Computed values

Task: estimate the r2SCAN+D3(BJ) result for GaAl₅PSb₃As₂ (Pm) (remark: doubtful: it includes the strain energy of another functional's geometry).
Answer: formation energy referenced to the Pm phases of GaAl₅PAs₅ and GaAl₅PSb₅ 29.14 meV atom⁻¹